Computed values

With r2SCAN+SOC, we obtain for Sr-site Na (Na_Sr) in SrLa2Ag (space group P4mm, No. 99) (1-in-8 replacement) a substitution energy of 0.46 eV.